Simulation summary

In3Y6O2 (I4/mmm), (001) biaxial strain, ε_∥ = +2.4%, ε_⊥ = 0 / HISS / calculated band gap 0.0 eV
LaTa2Ge2 (I4/mmm), +1.5% biaxial strain in the (100) plane, other dimensions held / r2SCAN / calculated band gap 0.0 eV
strontium bromide (SrBr2) (R-3m) / HSE06+D3 / calculated band gap 5.6 eV
AuLiRb2H6 (I4/mmm), -0.5% axial strain in the [100] direction / r2SCAN / calculated band gap 2.8 eV
Hg2MgF6 (P-31m) / HSE06 / calculated band gap 3.5 eV
WMoNb2S6Se2 (P1), ε_biax = -2% in the (001) plane / r2SCAN+D3(BJ) / calculated band gap 0.0 eV
Hf2SnS4Te2 (P3m1), -2.4% biaxial strain in the (0001) plane / rev-vdW-DF2 / calculated band gap 0.0 eV
TiMnFe2Ir2Al2 (I-4) / PBEsol+DMFT / calculated band gap 0.0 eV
Zn3CdHgSeTe4 (Pm), +1.5% uniaxial strain along [010] / HSE06 / calculated band gap 0.8 eV
In6Mg2N (Fm-3m) / HSE06 / calculated band gap 0.0 eV
Li8AuCu (I41/a), ε_biax = +0.5% in the (001) plane / HSE06 / calculated band gap 0.0 eV
NbTaSc2N4O2 (Pm) / HSE06 / calculated band gap 3.3 eV